| Compound | Space group | System | Theory | Remark | Result |
|---|---|---|---|---|---|
| Hf3SnPb2O9 | P-3m1 | - | MACE-MPA-0 (machine-learned potential) | - | heat of formation -2.67 eV per atom |
| cadmium selenide | Fm-3m | +3.6% uniaxial strain along [111], other dimensions held | PBEsol | doubtful | mean density of states in a window of roughly ±0.2 eV centred on EF 0.172 states/eV per atom |
| Cd8S7Se | P3m1 | - | vdW-DF2 | - | V/N 27.9 Å³ per atom |
| Al2In3NP4 | R3m | - | PET-OMAD-S (machine-learned potential) | - | θD from elastic constants 348.3 K |